| crystal | symmetry | case | functional | remark | vertical photoluminescence energy for hole capture at charge +6 [eV] | vertical valence-band-to-defect transition energy, initial charge +7 [eV] |
|---|---|---|---|---|---|---|
| monoclinic hafnium oxide | P2_1/c | substitutional P on the O site, oxygen site having 3 hafnium neighbours, mean distance 2.08 Å, excess of spin-up over spin-down worth 0 μB at charge +7 and 1 μB at charge +6 | DD-r2SCAN | it has rearranged away from the named sites; one charge is never the lowest (negative U); an unsure charge correction; the host also self-traps holes; such values missed their lab check | 0.84 | 4.89 |